| Compound | System | Theory | Remark | ⁶⁷Zn C_Q [MHz] | Electric field gradient asymmetry parameter |
|---|---|---|---|---|---|
| amorphous InGaZnO4 | Zn atom (bonded to 4 O; 3.68 Å from the defect) at an O vacancy holding two H (charge 0; as two H on metals; the missing O was bonded to 2 Ga and 1 Zn; nearest metals Ga at 1.9 Å, Zn at 2.1 Å, Ga at 2.5 Å, Ga at 3.1 Å and Zn at 3.4 Å) | r²SCAN | such values missed their lab check; a learned potential made the glass | -29.4 | 0.66 |